[GFN1-xTB (tight binding)] Si2C3 (R3m), under an applied pressure of 4 GPa (remark: doubtful: it relaxed to a cell whose proportions differ from the given one's by over 8%): mean density of states in a window of roughly ±0.2 eV centred on EF = 0.112 states/eV per atom
[SevenNet-l3i5 (machine-learned potential)] La3Si2C2 (I4/mmm): V/N = 21 Å3/atom
[DFT-r2SCAN] TaNbMo8 (P4/m), +1% biaxial strain in the (100) plane: c = 3.206 Å, mass density = 10.63 g/cm3, mean nearest-neighbour distance = 2.733 Å, shortest Ta–neighbor distance in the first coordination shell = 2.768 Å, distance from tantalum to the furthest atom in its first coordination sphere = 2.800 Å, out-of-plane strain ε⊥ for the (100) orientation = -0.977 %
[DFT-PBEsol] Ga3Co2RuSc3 (P-62m): calculated electronic band gap = 0.0 eV